compound, space group, case, functional, remark, result
InBNSb, Cm, at 1.5 GPa, optB88-vdW, -, density of electronic states g(E) within roughly 0.2 eV on either side of the Fermi level 0.322 states/eV per atom; average electron speed at the Fermi level 6.868 10⁵ m/s
rhombohedral Ge2Si3C5, R3m, -, rev-vdW-DF2, -, density of electronic states g(E) within roughly 0.2 eV on either side of the Fermi level 0.126 states/eV per atom
orthorhombic Pb4Ta3Zr3, Amm2, -, rev-vdW-DF2, -, density of electronic states g(E) within roughly 0.2 eV on either side of the Fermi level 0.552 states/eV per atom
Au3Cu3Sn2, Amm2, -3% uniaxial strain along [010], r2SCAN meta-GGA, -, density of electronic states g(E) within roughly 0.2 eV on either side of the Fermi level 0.256 states/eV per atom; strain-induced change in total energy 2.030 meV per atom; uniaxial stress σ (positive in tension) -1.283 GPa
orthorhombic SnCdSSe, Amm2, at a pressure of 6 GPa, WC, -, density of electronic states g(E) within roughly 0.2 eV on either side of the Fermi level 0.216 states/eV per atom; average electron speed at the Fermi level 4.936 10⁵ m/s
monoclinic NiPdPt2Si4, Pm, -, DFT (PBE), -, density of electronic states g(E) within roughly 0.2 eV on either side of the Fermi level 0.302 states/eV per atom
orthorhombic SnTe, Cmcm, -, rev-vdW-DF2, doubtful, density of electronic states g(E) within roughly 0.2 eV on either side of the Fermi level 0.029 states/eV per atom
monoclinic GaInNSb, Cm, -, r2SCAN meta-GGA, -, density of electronic states g(E) within roughly 0.2 eV on either side of the Fermi level 0.222 states/eV per atom
B2 RuAl, Pm-3m, -, r2SCAN meta-GGA, -, density of electronic states g(E) within roughly 0.2 eV on either side of the Fermi level 0.759 states/eV per atom; average electron speed at the Fermi level 5.794 10⁵ m/s
hexagonal WTaP2Cl2, P-6m2, -, r2SCAN+rVV10, "doubtful: the k-mesh, or the interpolation on it, may be too coarse", density of electronic states g(E) within roughly 0.2 eV on either side of the Fermi level 0.483 states/eV per atom
W3Nb2, Fmmm, -, DFT-LDA, -, density of electronic states g(E) within roughly 0.2 eV on either side of the Fermi level 0.541 states/eV per atom
Al3Ni2, R-3m, +2% biaxial strain in the (11-20) plane, DFT (PBEsol), -, density of electronic states g(E) within roughly 0.2 eV on either side of the Fermi level 0.638 states/eV per atom; strain-induced change in total energy 6.623 meV per atom; direction-averaged in-plane stress σip (positive for tension) 3.756 GPa
rutile MoO2, P42/mnm, TiO2 (rutile) type input geometry, DFT (PBE), doubtful, density of electronic states g(E) within roughly 0.2 eV on either side of the Fermi level 0.301 states/eV per atom; spin polarisation in the vicinity of the Fermi level 66.30 %
Pd2Ga, P-62m, -, rSCAN, -, density of electronic states g(E) within roughly 0.2 eV on either side of the Fermi level 0.438 states/eV per atom
Fe3Ni, Pm-3m, on the lattice of Fe3Pt, r2SCAN+rVV10, -, density of electronic states g(E) within roughly 0.2 eV on either side of the Fermi level 1.071 states/eV per atom; average electron speed at the Fermi level 2.855 10⁵ m/s; spin polarisation in the vicinity of the Fermi level -70.51 %; maximum local spin moment 2.946 μB
monoclinic Se, C2/m, -, PBE+D4+SOC, doubtful, density of electronic states g(E) within roughly 0.2 eV on either side of the Fermi level 0.180 states/eV per atom